Computed values

[r2SCAN+U] Mg2MnF6 (P42/mnm): average spin moment per Mn atom including induced moments = 5 μB
[r2SCAN] AgMn2InS4 (I-42m): average spin moment per Mn atom including induced moments = 4.87 μB
[r2SCAN] Zr3Mn2Pd (P4/mmm): average spin moment per Mn atom including induced moments = 2.24 μB
[r2SCAN] Y4ZrCu5 (P4/mmm): average spin moment per Zr atom including induced moments = 0.65 μB
[r2SCAN+U] Ca2ScMoO6 (P21/c): average spin moment per Mo atom including induced moments = 1 μB
[r2SCAN] ScMnRuAl (F-43m): average spin moment per Mn atom including induced moments = 3.1 μB
[r2SCAN] NbMnRuSn (F-43m): average spin moment per Mn atom including induced moments = 3.33 μB
[r2SCAN+rVV10] CrSbS3 (Pnma): average spin moment per Cr atom including induced moments = 3 μB
[r2SCAN+U] CuNi2(PO4)2 (P21/c): average spin moment per Cu atom including induced moments = 1 μB, average spin moment per Ni atom including induced moments = 2 μB
[r2SCAN+U] Mn3Fe2Ge3O12 garnet: average spin moment per Mn atom including induced moments = 5 μB, average spin moment per Fe atom including induced moments = 5 μB
[r2SCAN+U] KMnAlO4 (P2/m): average spin moment per Mn atom including induced moments = 3 μB
[r2SCAN] Rb2IrF6 (P-3m1): average spin moment per Ir atom including induced moments = 1 μB
[r2SCAN] Sc4CoAl (F-43m): average spin moment per Co atom including induced moments = 0.31 μB
[r2SCAN+U+rVV10] K2CoCl4 (P21/c) (remark: Some of its fitted couplings may be false, so none of these values can be relied on): average spin moment per Co atom including induced moments = 3 μB
[r2SCAN+U+rVV10] WOCl3 (P42/mnm): average spin moment per W atom including induced moments = 1 μB
[r2SCAN+U] SrFeBP2O8(OH)2 (C2/c): average spin moment per Fe atom including induced moments = 5 μB